First-principles data

* an isolated pair of neutral Fe atoms, lowest electronic state found, relative to the separate atoms: scalar-relativistic MP2 (remark: not checked against measurements) interaction energy (0.6 Å apart) 559.4 eV, interaction energy (0.7 Å apart) 300.6 eV, interaction energy (0.8 Å apart) 169.1 eV, interaction energy (0.9 Å apart) 95.52 eV
* clean TiN (100) facet, reaction MoF6 → MoF6* (between the inhibitors) at a full inhibitor layer of butanethiol (bound by BuSH → C4H9S* + ½ H2; 5.6 per nm²), less one molecule per cell,, lateral cell area: 1.78 nm²: r2SCAN+rVV10 (remark: not checked against measurements; the inhibitors move aside, over an unknown barrier; the reference layer relaxed to a lower form) reaction energy (from the separated reactants to the adsorbed products) -3.53 eV
* clean Cu(111) surface, inhibitor layer of bis(dimethylamino)dimethylsilane (bound by SiMe2(NMe2)2 → SiC6H17N2* + ½ H2), supercell area 1.48 nm², surface density 0.7 molecules per nm²: r2SCAN+rVV10 (remark: this layer may not form) mean length of the C-Cu bonds to the surface 2.19 Å, mean length of the N-Cu bonds to the surface 2.21 Å, mean Bader charge of a molecule's largest adsorbed fragment -0.24 e, change in the cell's dipole moment from the uninhibited surface (positive if its positive end points outward) 1.10 e Å
* Zn on the Si site at the (011) twin boundary in C54 TiSi2, areal solute density 1/1.13 nm⁻², indices referred to a cell with a < b < c: RPBE (remark: not checked against measurements; the fracture surfaces are metastable) Rice-Wang change in the work of separation per solute atom (negative if embrittling) (solute at its most stable site on either fracture surface) -0.74 eV
* one Ne atom on free-standing monolayer 1H-WSe2 with two Se vacancies, one in each face and as close as they can be, physisorbed: HSE06-D3(BJ) on r2SCAN+rVV10 geometries computed gap between the filled and empty levels at Γ (in a periodic sheet of 79 atoms) 1.68 eV
* nitrogen substituting for oxygen in amorphous indium gallium oxide with In:Ga = 2:1, O site originally coordinated by Ga (1.83 Å) and two In (2.03 and 2.11 Å): r²SCAN (remark: a learned potential made the glass; not checked against measurements, and a related check on crystals missed; a single hole may be bound too weakly; one site in one model) effective correlation energy U 0.41 eV
* gas-phase ion-pair formation e⁻ + GaMe2(OH) → GaMe(OH)⁺ + CH3⁻ + e⁻: CCSD(T)//ωB97X-D3(BJ) (remark: not checked against measurements) thermochemical threshold energy at 0 K 9.90 eV
* HfO2 (polar orthorhombic Pca2₁) doped with Sr on 3.12% of the cation sublattice and charge-balanced by vacancies on 1.56% of O sites, Hf31SrO63 SQS (one configuration), (001) film, in-plane strain 0% biaxial, single domain, long axis labelled 1, polarization axis labelled 3 with its sense taken from the fluorite parent: LDA (remark: not checked against measurements) elastic constant C44 93 GPa, elastic constant C55 93 GPa, elastic constant C66 129 GPa